Calculated properties

Q: What does PBE+D3(BJ) give for GaBNP in P-6m2, No. 187?
A: The lattice parameter along the a axis is 3.201 Å, the c is 6.965 Å, the calculated density is 3.372 g cm⁻³, the mean distance to the closest neighbouring atom is 1.848 Å, the shortest B–neighbor distance in the first coordination shell is 1.848 Å and the longest B–X distance (X = first-shell neighbor) is 1.848 Å.

Q: What does MACE-MPA-0 (machine-learned potential) give for SiNbN2 in P3m1?
A: The volume per atom is 11.3 Å3/atom.